At the r2SCAN meta-GGA level, KZnGaP2 (I-4m2, no. 119) shows a calculated energy gap of 0.33 eV.
At the r2SCAN+U level, TiV2O6 (C2/m) shows a calculated energy gap of 1.25 eV.
According to r2SCAN meta-GGA, Mn3Co (P4/mmm) has a calculated energy gap of 0.00 eV.
According to r2SCAN+rVV10, FeP3N6 (P43212, no. 96) has a calculated energy gap of 1.06 eV.
According to HSE06 hybrid DFT, Al2V2BO8 (P21, no. 4) has a calculated energy gap of 1.67 eV.
According to HSEsol, Th3Ni3Bi4 (I-43d, no. 220) has a calculated energy gap of 0.98 eV.
According to r2SCAN meta-GGA, SrTaCu2As3 (P42/mnm, no. 136) has a calculated energy gap of 0.00 eV.
At the HSE06 hybrid DFT level, Sr2Fe3O6Te (I4/mmm) shows a calculated energy gap of 2.39 eV.
At the HSE06 hybrid DFT level, Cs8O(N3)3(SeO4)F (P1, no. 1) shows a calculated energy gap of 3.13 eV.
According to HSE06 hybrid DFT, BaCaZr2O6 (Imm2) has a calculated energy gap of 5.25 eV.
According to r2SCAN+U, Sr2CoGaO5 (P1, no. 1) has a calculated energy gap of 0.42 eV.
At the r2SCAN meta-GGA level, La2Pd12Si7 (P-3, no. 147) shows a calculated energy gap of 0.00 eV.